[DFT (r2SCAN)] Hf-Os-In-Bi compound Hf3Os2InBi (I4/mmm): ΔHf = -0.5 eV/atom
[DFT (r2SCAN)] calcium aluminum chromium oxide (CaAlCrO4) (P-1), (101) surface: surface formation energy = 1.2 J m-2
[DFT (r2SCAN)] gallium tin oxide (Ga4SnO7) (Pmn2_1): rigidity modulus = 26 GPa, elastic modulus = 64 GPa
[DFT (r2SCAN)] ordered In0.8Al0.2As (I-4): ε∞ (r2SCAN) = 11.52
[r2SCAN+U+rVV10] copper oxide (Cu13O7) (C2/m), (001) surface: surface formation energy = 0.5 J m-2
[DFT (r2SCAN)] scandium tungsten boride (ScW3B4) (Amm2), (211) surface: surface formation energy = 2.7 J m-2
[DFT (r2SCAN)] NaLi5Ga7AlSb2Te12 (P1): E_hull (compound itself excluded from the hull) = 19 meV per atom
[DFT (r2SCAN)] CeHf6O9N3 (P1), neutral N vacancy: vacancy-induced Δμ_tot = 1 μB
[DFT (r2SCAN)] Hf2ScYSrN5 (P6_3mc): ΔHf = -1.9 eV/atom
[r2SCAN+rVV10] Rb2AsI5 (I4mm): ΔHf = -0.9 eV/atom
[DD-r2SCANH with spin-orbit coupling] magnesium tantalum nitride (Mg2TaN3) (C2/m): DD-r2SCANH minimum direct gap minus fundamental gap = 0.43 eV
[r2SCAN+DMFT at 600 K with a fixed double counting, paramagnetic] iron cobalt arsenide (FeCoAs) (F-43m), double counting: fixed, kelvin: 600: Eg (DMFT, paramagnetic) = 0.0 eV, largest screened local moment along one axis from paramagnetic DMFT = 2.49 μB, largest equal-time local moment along one axis in DMFT = 2.75 μB
[DFT (r2SCAN)] Ti3VO6 (Pc): bulk elastic modulus = 219 GPa
[DFT (r2SCAN)] tantalum cobalt silicide (TaCoSi) (Pnma): calculated Eg = 0.0 eV
[hybrid DFT (HSE06)] Sr3As2O4F4 (P21/c): volume per atom = 17 Å³/atom
[DFT (LDA)] hafnium tantalum tin carbide (Hf6Ta3Sn4C6) (P-3m1), (0001) surface: surface formation energy = 0.7 J m-2